Computed values

At the r²SCAN+rVV10//rev-vdW-DF2 level, the dissociation step Mo(NH3)(PF3)4(ad) → Mo(PF3)4(ad) + NH3(ad) on β-Mo2N(001) with mixed Mo/N termination (remark: this method puts whole depositions too far uphill; the program warned about an electronic state) shows a reaction energy E_rxn, non-interacting separate adsorbates of -1.69 eV.

According to optB88-vdW//rev-vdW-DF2, the reaction CH3CH2CH2CH3* → CH3CH2CH2CH2* + H* on Rh(100) (remark: not checked against measurements) has a reaction energy E_rxn, non-interacting separate adsorbates of 0.04 eV.